First-principles data

With vdW-DF-C09, we obtain for the (110) surface of Ni8Sb (I4/mmm) (10.6 Å film) a net spin moment of 0.2 μB/atom. Calculations on CrNbF6 (P4/mmm) with vdW-DF2 yield a net spin moment of 0.2 μB/atom.